Computed values

Compound; Space group; System; Method; Remark; Result
ordered Sn0.5Si0.5O2; Cmmm, #65; +3% isotropic strain within the (001) plane; PBE+D3; without LO-TO splitting; top optical phonon 746 cm⁻¹
V2Mn3Ga3; P63/mcm, #193; -; GGA-PBE; -; net moment 0.94 μB per atom